Formula	Case	Theory	Remark	Result
clean (110) surface of InAs	etch step (*As)2(*AsH)InF → the surface without it + InF(g) (InF leaving; once the site has reacted with 1 HF), 1.57 nm² cell	rev-vdW-DF2//r2SCAN+rVV10	not checked against measurements	energy change of reaction through to fully separated products 1.75 eV; energy change on desorption of the gaseous product 0.74 eV
Hf2Si2O5N2 in non-crystalline form	reaction Si-O + NH3 → Si-NH2 + H-O of one molecule with one Si-O bond, at one 1.61 Å bond picked for a low transition state, with the attacked Si bonded to 3 O and 1 N, and the leaving O to 1 Si and 1 Hf at an angle of 166° to the bond	rev-vdW-DF2 on r2SCAN+rVV10 geometries	the same calculation in r2SCAN+rVV10 missed its lab check on reaction energies; a learned potential made the glass; other bonds change too; the search is unsure in glasses with a metal; the attacked bond doesn't fully break	reaction energy relative to the gas-phase molecule and the pristine glass (negative = exothermic) 0.41 eV
the reaction Hf(CH3O)(MeCp)2(CH3)* → Hf(MeCp)2(CH3)* + CH3O* on Si-terminated HfSi(210) (axes b < c < a)	-	optB88-vdW//rev-vdW-DF2	this method puts whole depositions too far uphill	surface reaction energy ΔE, each adsorbate in its own cell 0.05 eV
I loss from SiH2I2* to give SiH2I* and I* on the Si-terminated (112) facet of tetragonal-phase MoSi2 already covered by 5.6 I adatoms per nm²	1.24 nm² cell	RPBE//rev-vdW-DF2	not checked against measurements; the surface itself rearranges; the layer rearranges into a higher form than its reference, and a lower one may exist; an adsorbed state may be short-lived; the search may have missed a lower arrangement of the layer	surface reaction energy ΔE, each adsorbate in its own cell 1.95 eV
Rh(100): cyclo[CH2CHCHCH2CHCHCHCH]* → cyclo[CH2CHCHCHCHCHCHCH]* + H*	-	RPBE//rev-vdW-DF2	not checked against measurements	surface reaction energy ΔE, each adsorbate in its own cell -0.44 eV
reaction of adsorbed AlH3 with adsorbed CuI to form adsorbed AlH3I and an adsorbed copper atom on Al/Cu-terminated θ-CuAl2(101)	-	optB88-vdW//rev-vdW-DF2	this method puts whole depositions too far uphill	surface reaction energy ΔE, each adsorbate in its own cell 0.23 eV
amorphous Si28B24N54C8H10 cell representing SiBCN with 8 at.% H	reaction B-N + CH3OH → B-OCH3 + H-N of one molecule with one B-N bond, at one 1.44 Å bond picked as typical, with the attacked B bonded to 2 N and 1 C, and the leaving N to 2 B and 1 Si at angles of 117° and 121° to the bond	r2SCAN+rVV10	this method missed its lab check on reaction energies; the glass is a bond-switching model; this glass's gap and easiest reactions may be those of defects; the attacked bond doesn't fully break; counted from a lower form of the glass	reaction energy relative to the gas-phase molecule and the pristine glass (negative = exothermic) 0.07 eV
Si(100)-(2×1), with one H on each dimer atom	etch step (*Si)2(*SiH)SiF + HF(g) + H2O(g) → (*Si)(*SiH)SiF2 + *SiH + H2O(g) (HF breaking the Si-Si back bond, with H2O as the proton's relay; doped with P; P in place of a subsurface Si, two bonds from the site), 1.18 nm² cell	r2SCAN+rVV10	not checked against measurements; a state is metallic, and so sensitive to the k-mesh; for very heavy doping, and the dopant's effect is uncertain by about 0.1 eV	E(separated products) − E(separated reactants) -0.31 eV; ΔE_rxn from isolated reactants to adsorbed products (before desorption) -0.73 eV
WO3 in non-crystalline form	reaction W-O + NH3 → W-NH2 + H-O of one molecule with one W-O bond, mean over 3 typical bonds	PBE0-D3(BJ) on r2SCAN+rVV10 geometries	the same calculation in r2SCAN+rVV10 missed its lab check on reaction energies; a learned potential made the glass; its cells are open ones, with large voids; the search is unsure in glasses with a metal; at some sites the attacked bond doesn't fully break	reaction energy relative to the gas-phase molecule and the pristine glass (negative = exothermic) 0.01 eV
IrO(hfac)* → Ir(hfac)* + O* (hfac = hexafluoroacetylacetonate) on Ir(100)	hfac: hexafluoroacetylacetonate	optB88-vdW//rev-vdW-DF2	this method puts whole depositions too far uphill	surface reaction energy ΔE, each adsorbate in its own cell -0.05 eV
AlH(CH3)2* → AlH(CH3)* + CH3* on the (110) face of IrAl, Al/Ir-terminated, with 7.8 Cl nm⁻² preadsorbed	1.02 nm² cell	r2SCAN+rVV10//rev-vdW-DF2	this method puts whole depositions too far uphill; an adsorbed state may be short-lived; it may split as it lands; the layer rearranges into a higher form than its reference, and a lower one may exist	surface reaction energy ΔE, each adsorbate in its own cell -0.64 eV
α-cristobalite SiO2(101) surface with a single-silanol density of 4.9 nm⁻²	reaction O-Mn(C5H5)* + H2O + H2O → O-Mn(OH)* + CpH + H2O (co-reactant's ligand exchange; following O-H* + MnCp2 → O-Mn(C5H5)* + CpH; the grafted Mn is bonded to one O and one OH of the surface), 1.63 nm² cell	RPBE//r2SCAN+rVV10	not checked against measurements; a second program differs on some of this step's energies; the reference surface isn't in its lowest form; the reference surface relaxed to a lower form	energy of reaction between isolated reactants and isolated products -0.08 eV; energy of reaction from isolated reactants to adsorbed products, before any product desorbs -0.52 eV; E_des (both gaseous products together) 0.45 eV
Ni(111) whose terrace holds 1.2 I atoms per nm²	etch step *NiI + *I → NiI2(g) (the Ni is an adatom, and takes I from the terrace), 0.83 nm² cell	RPBE//r2SCAN+rVV10	not checked against measurements; the open-shell product is less sure	energy change of reaction through to fully separated products 2.16 eV; energy change on desorption of the gaseous product 2.43 eV
elementary step CH3N(CH3)CH2C(CH3)O* → CH3N(CH3)CHC(CH3)O* + H* on the Al/Cu-terminated η2-CuAl(001) surface, with cell axes ordered b < c < a	-	rev-vdW-DF2	not checked against measurements	surface reaction energy ΔE, each adsorbate in its own cell 0.25 eV
reaction Hf(CH3O)(MeCp)2(NH)* → Hf(CH3O)(MeCp)2N* + H* on Hf/N-terminated HfN(100)	-	optB88-vdW//rev-vdW-DF2	this method puts whole depositions too far uphill	surface reaction energy ΔE, each adsorbate in its own cell -0.30 eV
elementary reaction SiH3Cl* → SiH2Cl* + H* on Si-terminated WSi2(112) (tetragonal phase) at a preadsorbed Si coverage of 14.5 nm⁻²	1.24 nm² cell	optB88-vdW//rev-vdW-DF2	not checked against measurements; the surface itself rearranges; the layer rearranges into a lower form than its reference; an adsorbed state may be short-lived; the search may have missed a lower arrangement of the layer	surface reaction energy ΔE, each adsorbate in its own cell -1.63 eV